First-principles data

Task: estimate the r2SCAN with HSE06 band edges result for Sm substituting for Al in ordered AlAs0.5P0.5 (space group P-4m2).
Answer: unpaired electrons outside 4f shells (charge +1) 1 and unpaired electrons outside 4f shells (charge 0) 0.00

Q: What does r2SCAN with HSE06 band edges give for the point defect Pm_Ca in CaGe4O9 (space group C2)?
A: The unpaired electrons outside 4f shells (charge +1) is 0.00, the unpaired electrons outside 4f shells (charge 0) is 1 and the unpaired electrons outside 4f shells (charge -1) is 0.00.